Calculated properties

compound	space group	case	method	remark	result
MgO	Fm-3m	Ga on Mg's site next to a vacancy of O, charge 0, spin 1/2, about C4v symmetry	DD-PBE0 on HSE06 geometries	-	net unpaired spin on all gallium atoms combined 0.24 electrons; net unpaired spin on all magnesium atoms combined 0.42 electrons; net unpaired spin on all oxygen atoms combined 0.34 electrons
beta-Ga₂O₃	C2/m	In_{Ga}-Zn_{Ga} associate, q = 0, S = 1/2, at the Ga site with 4 O neighbors (avg. 1.84 Å) and the Ga site with 6 O neighbors (avg. 2.00 Å), approximately Cs symmetry	DD-PBE0 on HSE06 geometries	-	net unpaired spin on all gallium atoms combined -0.02 electrons; net unpaired spin on all indium atoms combined 0.00 electrons; net unpaired spin on all oxygen atoms combined 1.00 electrons; net unpaired spin on all zinc atoms combined 0.01 electrons
wurtzite GaN	P6₃mc	Moᵢ center, net charge +2, S = 1 spin state, roughly Cs-symmetric	DD-PBE0 on HSE06 geometries	-	net unpaired spin on all gallium atoms combined 0.12 electrons; net unpaired spin on all molybdenum atoms combined 1.45 electrons; net unpaired spin on all nitrogen atoms combined 0.43 electrons
monoclinic ZrO₂	-	Ga_{Zr}-Ta_{Zr} associate, +1 charge state, S = 1/2, symmetry close to C1	r2SCAN on HSE06 geometries	a lower, rearranged state exists	net unpaired spin on all gallium atoms combined -0.01 electrons; net unpaired spin on all oxygen atoms combined 1.04 electrons; net unpaired spin on all tantalum atoms combined 0.00 electrons; net unpaired spin on all zirconium atoms combined -0.04 electrons